DFT results

Formula  Space group  Case  Method  Change of the net moment by a vacancy [μB]
BaGa(BO3)F2  P63/m  neutral O vacancy  r2SCAN  0.00
NaLa2IrO6  P21/c  neutral O vacancy  r2SCAN  0.00